DFT results

Calculations on a Si dangling bond (backed by two Si and one Ge) near the interface of HfO2/SiO2 on Si0.5Ge0.5(001) strained to Si (0.6 Å into the Si0.5Ge0.5 from interface 4, the lower (001) face of Si0.5Ge0.5 against SiO2, total charge +1, reaction: Si-H + H on an anion → bare Si + H2) with r2SCAN meta-GGA (remark: one path at one site in one model; the same calculation in HSE06 missed its lab check) yield a saddle-point energy referenced to the lone neutral dangling bond, a free H₂ molecule and a hole at the Si₀.₅Ge₀.₅ VBM of 1.18 eV.